{"formula": "Y", "sg": "P6_3/mmc", "case": "cleavage fracture on (01-12) planes, cut between atomic planes 1.42 Å apart", "xc": "DFT (r2SCAN)", "remark": "a lower, probably false magnetic state was set aside", "density of broken bonds [per nm²]": 31.7, "longitudinal elastic stiffness along the plane's normal [GPa]": 71}
{"formula": "TiSi2", "sg": "Cmcm", "case": "cleavage fracture on (010) planes, C49 structure, axes a < c < b, cut between atomic planes 1.57 Å apart, with Si outermost on both sides", "xc": "DFT (r2SCAN)", "density of broken bonds [per nm²]": 47.7, "longitudinal elastic stiffness along the plane's normal [GPa]": 196}